When the initial uptake of RuO4 after the inhibitor HCOOH (100 Pa; a full layer wherever it stays) on pristine TiN(100) compared to amorphous Si3N4 bearing NH2 (4.3 nm⁻²) and NH (4.3 nm⁻²) (10 Pa precursor partial pressure) is calculated with transition-state theory on r²SCAN+rVV10 (no better than guessing on published processes) (remark: this method missed its lab check on sticking probabilities; first steps on ideal surfaces, not a film's selectivity; one patch of a glass that a learned potential made; the slab has a lower form; this approach missed its lab check on selectivity; uptake on Si3N4 may be too low), the log10 of the uptake rate ratio, TiN(100) versus Si3N4, 150 °C is 6.1, the log10 of the uptake rate ratio, TiN(100) versus Si3N4, 250 °C is 5.6 and the log10 of the uptake rate ratio, TiN(100) versus Si3N4, 350 °C is 4.9.